{"formula": "CH3N(C)CH2C* on Ni(111)", "xc": "rev-vdW-DF2", "remark": "this method missed its lab check", "energy of formation from CH4(g), NH3(g) and H2(g) [eV]": 4.20}
{"formula": "InGaZnO4", "sg": "P2/m", "case": "H at an interstitial site paired with Zn on the Ga site, cation-ordered cell, M = 1 μB at charge +1, M = 0 μB at charge 0", "xc": "DD-r2SCAN", "remark": "from an extrapolated curve; such barriers missed their lab check, and real ones can be far lower", "non-radiative electron-capture barrier by Marcus theory, starting from charge state +1 [eV]": 1.16, "Eb,p (classical, CC diagram, q = 0 before capture) [eV]": 0.01, "Marcus barrier for valence-band hole capture by the 0 charge state [eV]": 0.02}
{"formula": "Ir on Ti's site in amorphous TiB2", "case": "mean over sites", "xc": "PBEsol on r2SCAN geometries", "remark": "not checked against measurements; a learned potential made the glass; some hops differ from the host atom's; sites were chosen for an easy hop of the host's atom", "binding energy with an adjacent titanium vacancy, positive when binding is favorable [eV]": 0.08, "difference in vacancy-mediated diffusion activation energy from Ti self-diffusion, taken as barrier difference less vacancy binding energy [eV]": -0.47}
{"formula": "wurtzite GaN co-doped with Zn (4.17% of cation sites) and Sn (4.17% of cation sites)", "case": "stress-free, Ga44Zn2Sn2N48 SQS supercell, one configuration", "xc": "r2SCAN+rVV10", "mean Bader net atomic charge on gallium [e]": 1.67, "mean Bader net atomic charge on zinc [e]": 1.11, "mean Bader net atomic charge on tin [e]": 2.05, "mean Bader net atomic charge on nitrogen [e]": -1.66}
{"formula": "Al monomer at an A step (square microfacet) on Cu(111)", "xc": "transition-state theory on PBEsol with r2SCAN+rVV10's prefactor", "remark": "the same calculation in r2SCAN+rVV10 missed its lab check on barriers; only a scale, as the barrier is under 3 kT", "rate constant k(25 °C) per path for terrace hops [s⁻¹]": 5.3e+11, "rate constant k(100 °C) per path for terrace hops [s⁻¹]": 7.4e+11, "rate constant k(250 °C) per path for terrace hops [s⁻¹]": 1.1e+12, "rate constant k(400 °C) per path for terrace hops [s⁻¹]": 1.3e+12}
{"formula": "the gas-phase dissociation Sc(SiH3)3 → Sc(SiH3)2 + SiH3", "xc": "r2SCAN-D4//ωB97X-D3(BJ)", "remark": "not checked against measurements; an electronic state is unsure", "bond dissociation energy (BDE) at 0 K [eV]": 2.18}
{"formula": "gas-phase reaction Ru(mmp)2 → Ru(mmp) + mmp", "case": "mmp: 1-methoxy-2-methyl-2-propoxo", "xc": "PBE0-D3(BJ)", "r_min(Ru–O), leaving ligand, reactant [Å]": 1.969, "maximum Ru–O bond distance to the dissociating ligand in the undissociated reactant [Å]": 2.081, "Σ(Wiberg-Mayer bond orders) to the leaving ligand": 0.94, "Bader fragment charge of the leaving ligand before dissociation [e]": -0.56, "vertical electronic dissociation energy (unrelaxed fragments) [kJ/mol]": 484}
{"formula": "Y5Si3", "sg": "P63/mcm", "case": "r2SCAN-relaxed structure", "xc": "r2SCAN meta-GGA", "⟨vF⟩ [×10⁵ m/s]": 2.49}
{"formula": "α-GaN", "case": "H at an interstitial site, net spin moment: 1 μB for charge 0, 0 μB for charge -1", "xc": "r2SCAN meta-GGA", "remark": "one charge is never the lowest (negative U); such barriers missed their lab check, and real ones can be far lower", "ΔEb for electron capture, q = 0 (classical, from potential energy curves along the configuration coordinate) [eV]": 0.00, "non-radiative electron-capture barrier by Marcus theory, starting from charge state 0 [eV]": 0.00, "Marcus barrier for valence-band hole capture by the -1 charge state [eV]": 0.12}
{"formula": "near-interfacial V_O in an amorphous Al2O3/InGaZnO4 bilayer, both layers amorphous", "case": "0.4 Å into the amorphous Al2O3 from interface 2, total charge 0, reaction: the O vacancy + H2 → 2 H on its cations", "xc": "HSE06 hybrid DFT", "remark": "one path at one site in one model; the H2 is bound to the site; not checked against measurements", "ΔETS vs. neutral site + H2(g) [eV]": 1.40, "ΔEFS vs. neutral site + H2(g) [eV]": 0.44}
{"formula": "amorphous SiO2 with one OH group per six Si atoms (Si36O75H6 model)", "case": "one HCl molecule, at the bottleneck of one simulation cell, within a ring of 10 Si and 10 O, centered 2.24 Å from the nearest atom of the unperturbed glass, shortest contact H···O 2.12 Å", "xc": "r2SCAN+rVV10", "remark": "not checked against measurements; the glass is a bond-switching model", "overall permeation barrier along the optimal minimum-energy path (MEP) through the glass, referenced to the isolated gas species [eV]": 0.46, "Ea for diffusion (highest transition state on the easiest route through the glass vs. the most stable site) [eV]": 0.93, "zero-point energy (ZPE) correction to the energy barrier for permeation [eV]": 0.06}
{"formula": "reaction Hf(N(CH3)2)2(NH)* → Hf(N(CH3)2)2* + NH* on Hf/N-terminated HfN(100)", "xc": "rev-vdW-DF2", "remark": "this method missed its lab check; the program warned about an electronic state", "barrier height from the adsorbed reactant to the transition state [eV]": 2.02}
{"formula": "LiYCu2P2", "sg": "P-3m1", "case": "r2SCAN-relaxed structure", "xc": "LAK + Boltzmann transport with a constant mean free path", "remark": "the same calculation in r2SCAN missed its lab check", "Hall carrier density at 295 K from the absolute value of the average Hall coefficient [×10²² cm⁻³]": 0.292, "Hall-effect mobility at 295 K per nm of carrier mean free path [cm² V⁻¹ s⁻¹]": 2.10}
{"formula": "CH2CHCH* → C2H2* + CH2* on Si-terminated NiSi2(111)", "xc": "RPBE//rev-vdW-DF2", "barrier height from the adsorbed reactant to the transition state [eV]": 2.13}
{"formula": "the reaction AlH(CH3)2* → Al(CH3)2* + H* on Al-terminated θ-CuAl2(001) precovered with 2.2 acac per nm²", "case": "1.83 nm² cell, acac: acetylacetonate", "xc": "RPBE//rev-vdW-DF2", "remark": "the layer has a lower arrangement that the search missed; the surface itself rearranges; counts from the reactant's rearranged layer", "Ea,app (from the gas-phase reactant) [eV]": 0.10}
{"formula": "hydroxyl-covered (0001) face of alpha-Al2O3 bearing 15.3 bridged OH groups per square nanometre", "case": "Ru atom (in C8H10O2Ru; bonded to 6 C, and to O of the surface) of the adsorbed product of the step Ru(dmbd)(CO)3 → Ru(dmbd)(CO)2* + CO (dmbd = 2,3-dimethylbutadiene), adsorbed at a surface density of 0.73 × 10¹⁴ per cm²", "xc": "HSE06 ΔSCF on r2SCAN+rVV10 geometries", "remark": "not checked against measurements; the product may have lower forms; less sure for a transition metal in a compound", "core-level Ru 3d5/2 binding-energy shift (relative to Ru bonded to 7 C in gaseous Ru(dmbd)(CO)3) [eV]": -1.54}